Relaxed structures from a DFT study of a Si vacancy near the interface of SiO2 on 4H-SiC(1-100)

They can include metastable forms and reference structures, such as a clean host or a free molecule. Learned potentials proposed many of the starting structures, and made any amorphous part.

A periodic cell (C160H8O138Si223, charge -4), relaxed in HSE06:
529
Lattice="12.3112 10.0772 0 -12.3112 10.0772 0 -0.1149 0.7693 25.09" pbc="T T T"
Si -4.68 5.168 0.209
Si 4.535 5.28 0.192
C -4.539 7.073 0.213
C 7.771 7.073 0.204
C -7.692 7.194 0.157
C 4.611 7.195 0.163
H -9.264 10.036 0.184
H 3.043 10.029 0.192
Si -4.678 15.244 0.204
Si 4.532 15.356 0.189
C 1.498 17.263 0.248
Si 1.485 5.294 0.338
C 1.497 7.185 0.256
Si 1.483 15.372 0.334
Si -1.558 5.145 0.379
C -1.562 7.038 0.385
Si -1.558 15.223 0.375
C -1.562 17.115 0.374
Si 3.034 2.784 1.139
C -3.154 4.541 1.144
Si -9.243 7.764 1.141
Si -6.138 7.77 1.072
Si 6.171 7.77 1.068
Si 3.031 12.862 1.139
C -3.155 14.618 1.141
C -6.23 14.653 1.059
C 6.079 14.654 1.061
Si -0.011 2.645 1.179
Si -3.12 2.693 1.247
C -0.005 4.535 1.189
C 3.042 4.679 1.195
Si -3.09 7.756 1.221
Si -0.025 7.759 1.207
Si 3.065 7.762 1.153
Si 9.222 7.755 1.216
C -9.259 9.633 1.205
C -0.07 9.637 1.214
C 3.051 9.629 1.213
C -6.136 9.654 1.178
C -3.112 9.651 1.202
C 6.175 9.655 1.174
C 9.199 9.653 1.196
Si -0.011 12.727 1.18
Si -6.207 12.769 1.158
Si -3.12 12.775 1.249
Si 6.102 12.767 1.156
C -0.005 14.612 1.185
C 3.04 14.755 1.192
Si -0.027 17.836 1.202
C -0.07 19.716 1.208
C 1.538 2.088 2.036
Si -7.714 10.28 2.043
Si 4.601 10.279 2.044
C -7.754 12.179 2.013
C 1.536 12.163 2.04
C 4.556 12.179 2.012
C -1.562 2.079 2.081
Si -10.804 10.271 2.061
Si -4.64 10.268 2.114
Si -1.581 10.264 2.12
Si 1.508 10.272 2.064
Si 7.672 10.266 2.113
Si 10.73 10.259 2.123
C -4.672 12.162 2.081
C -1.562 12.155 2.084
C 7.637 12.164 2.075
C 6.148 7.116 2.845
Si -6.198 5.216 2.892
Si -3.127 5.208 2.936
Si 6.122 5.219 2.893
C -6.154 7.115 2.859
C 3.06 7.136 2.928
Si -3.125 15.291 2.938
C -3.099 17.185 2.949
C -0.019 17.178 2.943
C 3.07 17.216 2.907
Si -0.022 5.197 2.969
Si 3.054 5.249 2.967
C -3.098 7.105 2.96
C -0.019 7.098 2.955
Si -0.024 15.28 2.969
Si 3.046 15.33 2.964
Si 1.518 2.701 3.83
C -4.665 4.592 3.808
C -1.579 4.588 3.823
C 1.519 4.595 3.848
C 4.594 4.6 3.812
Si -7.704 7.75 3.796
Si -4.643 7.733 3.827
Si 1.521 7.745 3.84
Si 4.614 7.75 3.799
Si 7.664 7.734 3.819
C -10.804 9.637 3.821
C -7.71 9.64 3.812
C 1.506 9.632 3.831
C 4.602 9.64 3.813
Si -7.734 12.787 3.815
Si -4.652 12.788 3.848
Si 1.516 12.788 3.832
Si 4.575 12.786 3.814
Si 7.658 12.777 3.844
C -4.662 14.67 3.81
C -1.579 14.665 3.819
C 1.517 14.673 3.848
C 4.588 14.677 3.811
Si 1.526 17.823 3.825
Si -1.564 2.695 3.851
Si -1.558 7.728 3.853
C -4.638 9.62 3.858
C -1.57 9.615 3.864
C 7.674 9.625 3.851
C 10.742 9.618 3.862
Si -1.565 12.784 3.852
Si -1.559 17.802 3.867
C -0.021 2.079 4.706
Si -9.264 10.256 4.715
Si -6.184 10.264 4.723
Si -3.103 10.258 4.748
Si -0.026 10.26 4.735
Si 3.055 10.261 4.713
Si 6.136 10.258 4.727
C -3.106 12.147 4.72
C -0.025 12.149 4.711
C -9.261 12.156 4.703
C -6.193 12.157 4.696
C 3.047 12.156 4.703
C 6.115 12.155 4.694
C 9.202 12.153 4.713
Si -0.027 0.172 4.75
Si 9.212 10.246 4.765
Si -4.653 5.224 5.598
Si -1.572 5.218 5.61
Si 1.512 5.224 5.629
Si 4.602 5.229 5.6
C -7.707 7.123 5.571
C -4.641 7.116 5.592
C -1.562 7.111 5.614
C 1.515 7.119 5.611
C 4.602 7.123 5.576
C 7.661 7.124 5.556
Si -4.63 15.32 5.613
Si -1.572 15.304 5.622
Si 1.49 15.322 5.64
Si 4.582 15.306 5.598
C -1.562 17.184 5.608
C 1.529 17.206 5.564
Si -0.041 2.699 6.489
C -3.11 4.596 6.479
C -0.036 4.597 6.494
C 3.059 4.594 6.495
Si -6.178 7.742 6.48
Si -3.102 7.738 6.499
Si -0.029 7.737 6.51
Si 3.065 7.739 6.489
Si 6.155 7.735 6.492
C -9.262 9.629 6.481
C -6.177 9.629 6.484
C -3.095 9.625 6.508
C -0.029 9.623 6.5
C 3.049 9.627 6.481
C 6.137 9.63 6.486
C 9.218 9.625 6.508
Si -9.271 12.777 6.483
Si -6.18 12.787 6.472
Si -3.094 12.79 6.503
Si -0.039 12.79 6.492
Si 3.039 12.788 6.482
Si 6.131 12.775 6.47
Si 9.219 12.775 6.497
C -6.181 14.67 6.471
C -3.097 14.651 6.481
C -0.048 14.652 6.492
C 3.048 14.675 6.497
C 6.119 14.667 6.464
Si -0.026 17.795 6.55
Si 3.047 17.81 6.494
C -0.026 19.702 6.497
Si -3.097 17.795 6.553
C -7.719 12.152 7.325
C 4.588 12.152 7.322
C -1.56 2.097 7.36
C 1.497 2.078 7.356
Si -10.819 10.246 7.389
Si 7.694 10.245 7.389
Si -7.727 10.254 7.361
Si -4.638 10.264 7.377
Si -1.558 10.269 7.403
Si 1.509 10.262 7.378
Si 4.598 10.254 7.358
C 1.496 12.149 7.356
C -4.644 12.15 7.354
C -1.558 12.156 7.401
C 7.668 12.154 7.351
Si 10.756 10.232 7.453
C -6.149 7.114 8.243
Si -6.167 15.316 8.248
Si 6.12 15.3 8.236
C -3.261 17.12 8.175
C 0.148 17.114 8.17
Si -3.096 5.212 8.267
Si -0.055 5.209 8.286
Si 3.058 5.222 8.285
C -3.094 7.112 8.268
C -0.043 7.109 8.287
C 3.047 7.115 8.268
C 6.111 7.121 8.259
Si 3.034 15.316 8.292
Si -3.094 15.359 8.275
Si -0.051 15.357 8.29
C 3.107 17.2 8.275
Si 1.486 2.69 9.133
C -4.658 4.594 9.088
C 1.494 4.587 9.14
Si -7.679 7.727 9.137
Si -4.629 7.742 9.147
Si 1.507 7.736 9.148
Si 4.614 7.727 9.138
Si 7.731 7.723 9.144
C -7.708 9.612 9.122
C -4.626 9.626 9.143
C 4.592 9.612 9.118
C 7.684 9.625 9.148
Si -7.715 12.778 9.08
Si -4.642 12.791 9.127
Si 1.483 12.78 9.13
Si 4.592 12.78 9.077
Si 7.669 12.776 9.126
C -4.653 14.651 9.106
Si 1.474 17.795 9.123
Si -1.558 2.632 9.185
C -1.583 4.577 9.207
C 4.61 4.589 9.163
Si -1.579 7.741 9.181
C -10.804 9.623 9.154
C -1.553 9.628 9.174
C 1.498 9.622 9.152
C 10.767 9.819 9.183
Si -1.556 12.826 9.193
C 1.491 14.641 9.155
C -1.579 14.688 9.226
C 4.608 14.667 9.16
C -9.25 12.115 9.904
C 3.051 12.111 9.902
C 6.105 12.142 9.945
Si -9.265 10.209 9.999
Si 3.063 10.221 9.998
Si 9.261 10.234 10.036
Si -6.183 10.259 9.986
Si -3.091 10.275 10.038
Si 6.146 10.251 9.977
C -6.199 12.135 9.951
C -3.112 12.146 10.017
C 9.166 12.162 10.031
C 0.019 2.11 10.121
Si -0.024 10.274 10.078
C -0.013 12.166 10.11
Si -0.059 20.316 10.063
Si -4.661 5.225 10.833
Si -4.649 15.315 10.838
Si 1.477 5.225 10.906
C -7.643 7.107 10.928
C -4.629 7.128 10.932
C 1.51 7.117 10.924
C 4.65 7.107 10.924
Si 1.469 15.313 10.905
C 1.517 17.194 10.912
Si -1.597 5.238 11.003
Si 4.651 5.215 10.97
C -1.602 7.14 10.986
C 7.667 7.123 10.958
Si 4.644 15.292 10.968
Si -1.604 15.387 11.052
C -1.623 17.135 11.332
Si -9.282 12.764 11.595
Si 3.034 12.771 11.592
C 3.028 4.578 11.732
C 6.135 9.677 11.744
Si -6.243 12.747 11.697
Si 6.072 12.745 11.69
C 3.04 14.651 11.73
C -3.193 4.563 11.78
Si 3.105 7.685 11.76
Si -6.142 7.796 11.818
Si -0.034 7.752 11.797
Si 6.172 7.799 11.818
C -9.241 9.555 11.792
C 3.071 9.556 11.78
C -6.173 9.669 11.755
C -3.09 9.687 11.829
Si -3.105 12.762 11.783
Si 9.204 12.757 11.777
C -6.111 14.615 11.844
C -3.199 14.616 11.78
C 6.208 14.623 11.843
Si 3.084 17.75 11.757
Si -0.062 17.816 11.821
Si -0.01 2.741 11.905
C -0.049 4.646 11.923
Si -3.136 7.813 11.858
C -0.02 9.614 11.875
C 9.21 9.687 11.859
Si -0.004 12.841 11.923
C -0.026 14.713 11.941
Si -3.115 17.859 11.918
C -0.022 19.7 11.887
C 1.616 2.045 12.646
Si -7.73 10.268 12.632
Si 4.597 10.27 12.622
C 1.621 12.11 12.644
C -7.797 12.161 12.577
C -4.712 12.187 12.628
C 4.519 12.157 12.566
C 7.598 12.202 12.627
C -1.576 2.087 12.697
Si -10.763 10.212 12.667
Si 1.572 10.215 12.664
Si -4.666 10.329 12.654
Si 7.652 10.332 12.655
C -1.573 12.156 12.705
Si -1.548 10.292 12.769
Si 10.755 10.281 12.762
O -3.619 4.949 13.133
O -3.624 15.01 13.142
O 3.249 6.916 13.222
O 3.292 16.971 13.219
O -0.08 7.099 13.306
Si 2.972 5.323 13.427
Si 2.995 15.384 13.431
O 0.221 17.226 13.367
O -5.919 7.5 13.455
O 6.281 7.542 13.475
O -3.33 7.565 13.498
Si -5.16 14.515 13.487
Si 7.153 14.519 13.493
Si 0.076 5.5 13.593
Si 0.141 15.623 13.599
O -3.453 17.681 13.576
H -1.643 2.476 13.721
H -1.647 12.545 13.728
O 2.124 2.517 13.933
O 2.142 12.555 13.935
O -5.006 12.904 13.866
O 7.305 12.915 13.87
H -7.674 9.827 14.043
H 4.61 9.832 14.033
Si 3.776 12.836 14.091
Si -8.552 12.851 14.097
O 1.55 5.237 14.186
O -4.695 9.724 14.176
O 1.721 9.703 14.204
O -10.583 9.75 14.225
O 7.516 9.778 14.194
O 1.596 15.23 14.212
O 3.98 4.4 14.319
Si -4.646 8.1 14.31
Si 7.552 8.15 14.338
O 4.028 14.456 14.305
O -1.49 9.824 14.353
O 10.811 9.87 14.373
O -5.648 5.124 14.849
O -0.923 5.097 14.806
O -5.718 15.181 14.823
O -0.886 15.26 14.818
O -8.11 12.171 15.475
O 4.202 12.155 15.475
Si 1.768 9.011 15.647
Si 1.732 19.087 15.641
O 2.759 17.822 15.743
O 2.792 7.748 15.754
O -4.634 7.835 15.915
Si -1.117 9.442 15.875
Si -1.163 19.504 15.88
O 7.545 7.888 15.95
O 0.243 8.556 15.981
O 0.21 18.635 15.982
Si -6.203 15.234 16.346
Si 6.102 15.248 16.349
Si -0.981 4.678 16.357
O -7.252 6.414 16.431
O -1.267 13.235 16.444
Si -0.942 14.824 16.358
O -1.298 3.094 16.451
O 5.078 6.406 16.475
O -2.336 8.716 16.625
O 9.911 8.683 16.589
O -10.041 10.092 16.749
O 2.301 10.111 16.731
Si -8.341 7.53 16.801
Si 3.994 7.53 16.826
O -0.798 10.746 16.76
O 11.45 10.686 16.847
Si -8.113 12.922 16.9
Si 4.21 12.921 16.891
O 5.495 13.871 16.943
O -6.832 13.877 16.972
O 2.946 3.847 17.109
O -2.197 5.437 17.089
O -7.694 9.025 17.064
O 4.635 9.027 17.088
O 2.973 13.938 17.106
O -2.146 15.565 17.132
O 0.435 4.916 17.151
Si -3.792 8.367 17.223
Si 8.457 8.377 17.217
O 0.475 15.041 17.16
O -4.854 15.326 17.184
O -4.916 5.302 17.269
Si -0.608 12.155 17.444
Si -0.633 2.034 17.472
O 0.921 2.411 17.708
Si -8.723 10.152 17.689
Si 3.606 10.162 17.695
O 0.939 12.529 17.718
Si 1.52 3.91 17.837
Si 1.55 14.025 17.838
O -8.129 11.647 17.91
O 4.2 11.655 17.914
Si -3.528 5.544 17.997
O -4.527 9.646 17.965
O 7.766 9.665 17.986
Si -3.516 15.63 17.981
O 3.265 7.121 18.223
O 3.266 17.188 18.208
O -3.623 7.155 18.325
O -3.687 17.231 18.315
O -1.277 2.188 18.942
O -1.277 12.236 18.909
O -3.453 4.382 19.149
O -3.461 14.466 19.135
O -9.099 9.607 19.173
O 3.202 9.62 19.172
O 1.795 4.312 19.379
O 1.833 14.421 19.38
Si -8.965 8.03 19.537
Si 3.344 8.046 19.548
Si -4.3 10.217 19.497
Si 8.01 10.221 19.514
O -2.732 9.808 19.648
O 9.581 9.818 19.649
O -4.433 11.88 19.777
O 7.875 11.883 19.798
O -7.49 7.778 20.14
O 4.82 7.803 20.149
Si -3.769 13.353 20.299
Si 8.541 13.35 20.319
O -0.604 8.2 20.366
O -0.603 18.276 20.359
Si -1.043 2.196 20.541
O 2.091 7.657 20.464
O -5.309 9.333 20.467
O 7.009 9.335 20.492
Si -1.038 12.272 20.508
O 2.092 17.719 20.453
Si -1.64 9.403 20.763
Si -1.639 19.479 20.76
Si 1.205 4.358 20.88
Si 1.214 14.44 20.87
O 0.177 3.122 21.043
O 0.413 5.772 21.044
O -0.789 10.759 21.042
O 0.187 13.197 20.994
O 0.409 15.846 21.045
O -2.422 2.824 21.099
Si 0.627 7.38 21.076
Si -6.21 8.085 21.069
Si 6.104 8.087 21.082
O 11.524 10.755 21.051
O -2.413 12.905 21.066
Si 0.628 17.454 21.069
O -5.381 6.699 21.255
O 6.921 6.692 21.254
O -4.539 14.277 21.428
O 7.769 14.284 21.437
O 2.43 4.166 21.955
O -2.619 8.984 21.967
O 9.69 8.978 21.959
O 2.427 14.236 21.957
Si -4.516 5.668 22.177
Si -4.517 15.739 22.171
O -3.077 16.516 22.341
O -3.074 6.442 22.351
O -6.838 8.368 22.519
O 5.472 8.356 22.534
O 0.641 7.911 22.585
O 0.646 17.992 22.575
Si -2.931 7.898 23.09
O -9.372 8.994 23.139
O 2.936 8.994 23.141
Si -2.932 17.97 23.082
Si 2.741 4.521 23.511
Si 2.739 14.595 23.511
Si -7.834 8.942 23.634
Si 4.473 8.941 23.639
O -4.991 5.483 23.724
Si 1.41 8.801 23.675
O -11.552 10.307 23.699
O 0.758 10.305 23.705
O -4.989 15.553 23.719
Si 1.411 18.88 23.669
O 4.091 5.429 23.764
O -7.329 10.5 23.754
O 4.979 10.499 23.753
O 4.091 15.501 23.763
O 1.458 5.432 23.921
O -4.306 8.235 23.924
O 8.003 8.232 23.913
O -1.817 10.947 23.92
O -4.657 10.977 23.886
O 7.653 10.981 23.883
O 10.494 10.951 23.913
O 1.457 15.509 23.917
H -1.624 5.509 24.054
O -1.659 8.114 24.068
H -1.625 15.584 24.05
O -1.659 18.187 24.057
Si -0.33 1.038 24.593
O 2.861 3.272 24.573
Si -0.33 11.115 24.597
Si -6.13 11.196 24.585
Si 6.18 11.197 24.583
Si -3.237 11.285 24.637
Si 9.074 11.286 24.634
O 2.856 13.346 24.574
O -0.091 2.656 24.782
O -0.091 12.73 24.786
O -6.344 12.803 24.765
O 5.963 12.804 24.762
O -3.227 12.904 24.835
O 9.084 12.907 24.831
